Calculations on CH<sub>3</sub>C(CH<sub>2</sub>)CH<sub>3</sub> on Mo(110) with r2SCAN+rVV10//rev-vdW-DF2 (remark: the same calculation in rev-vdW-DF2 missed its lab check) yield a ΔE<sub>ads</sub> (negative for stable adsorption) of -1.81 eV and a formation energy (reference species: CH<sub>4</sub>(g), H<sub>2</sub>(g)) of 1.89 eV.

With RPBE-D3//r2SCAN+rVV10, we obtain for CoCp(CO)2 adsorbed on dried amorphous SiO2, with strained, exposed Si and 1.4 free OH per nm² (coverage 0.69 per nm², intact) (remark: the same calculation in r2SCAN+rVV10 missed its lab check; one small patch, and a learned potential made the glass; the surface is metastable, as it has a lower form; at best metastable, as a reacted form is lower in r2SCAN+rVV10) a binding energy to the surface (negative if bound) of -0.77 eV.

With RPA@PBEsol//r2SCAN+rVV10, we obtain for SiMe3Cl adsorbed on Si0.5Ge0.5(100)-(2×1), with one H on each dimer atom (coverage 0.82 per nm², intact) (remark: not checked against measurements; one random arrangement of the alloy) a binding energy to the surface (negative if bound) of -0.26 eV.

Calculations on phenol adsorbed on bare Ru(0001) (coverage 0.99 per nm², intact) with rev-vdW-DF2 (remark: the same calculation in r2SCAN+rVV10 missed its lab check) yield a binding energy to the surface (negative if bound) of -2.55 eV.